{"formula": "ZrNb2C3", "sg": "Immm", "xc": "r2SCAN", "shear modulus μ [GPa]": 202, "elastic modulus [GPa]": 489}
{"formula": "V3S", "sg": "P42/nbc", "xc": "r2SCAN", "shear modulus μ [GPa]": 101, "elastic modulus [GPa]": 263}
{"formula": "Ba3BiO", "sg": "P63/mmc, No. 194", "xc": "r2SCAN", "shear modulus μ [GPa]": 15, "elastic modulus [GPa]": 38}
{"formula": "ZrNi2Zn3", "sg": "Imm2, No. 44", "xc": "r2SCAN", "shear modulus μ [GPa]": 62, "elastic modulus [GPa]": 164}
{"formula": "SrCu(AsO4)F", "sg": "P212121, No. 19", "xc": "r2SCAN+U", "shear modulus μ [GPa]": 29, "elastic modulus [GPa]": 76}
{"formula": "Zr3CN2", "sg": "P-3m1, No. 164", "xc": "r2SCAN", "shear modulus μ [GPa]": 171, "elastic modulus [GPa]": 418}
{"formula": "Rb2Mg2Si2O7", "sg": "P-31m", "xc": "r2SCAN", "shear modulus μ [GPa]": 77, "elastic modulus [GPa]": 190}
{"formula": "ScV2O6", "sg": "P-1, No. 2", "xc": "r2SCAN+U", "shear modulus μ [GPa]": 71, "elastic modulus [GPa]": 182}
{"formula": "La2Mo3O12", "sg": "C2/c, No. 15", "xc": "r2SCAN+U", "shear modulus μ [GPa]": 29, "elastic modulus [GPa]": 74}
{"formula": "kotulskite (PdTe)", "sg": "P63/mmc", "xc": "r2SCAN+rVV10", "shear modulus μ [GPa]": 21, "elastic modulus [GPa]": 60}
{"formula": "Ba3CaO4", "sg": "R-3c, No. 167", "xc": "r2SCAN", "shear modulus μ [GPa]": 22, "elastic modulus [GPa]": 59}
{"formula": "Zr2MoIn", "sg": "P4/mmm, No. 123", "xc": "r2SCAN", "shear modulus μ [GPa]": 48, "elastic modulus [GPa]": 127}
{"formula": "La3Pd2In3", "sg": "P-62m", "xc": "r2SCAN", "shear modulus μ [GPa]": 24, "elastic modulus [GPa]": 64}
{"formula": "La9In3C2", "sg": "P4/mmm", "xc": "r2SCAN", "shear modulus μ [GPa]": 31, "elastic modulus [GPa]": 77}
{"formula": "CaTa2Ru3", "sg": "P-3m1, No. 164", "xc": "r2SCAN", "shear modulus μ [GPa]": 93, "elastic modulus [GPa]": 238}
{"formula": "B33 ZrPt", "xc": "r2SCAN", "shear modulus μ [GPa]": 59, "elastic modulus [GPa]": 159}